Simulation summary

## Zn2SnO4 (P4122), Al on Sn's site
HSE06 hybrid DFT results
shortest Al–O bond length, q = +1: 1.86 angstrom
magnitude of the Al displacement from its lattice site for defect charge +1: 0.26 angstrom
shortest Al–O bond length, q = -1: 1.90 angstrom
magnitude of the Al displacement from its lattice site for defect charge -1: 0.00 angstrom

## cubic La₂O₃, aluminum-on-lanthanum substitution, on the 24d site with 6 O neighbours at a mean 2.45 Å
DD-RSH-CAM results
remark: this charge state isn't settled
shortest Al–O bond length, q = +4: 1.75 angstrom
magnitude of the Al displacement from its lattice site for defect charge +4: 0.92 angstrom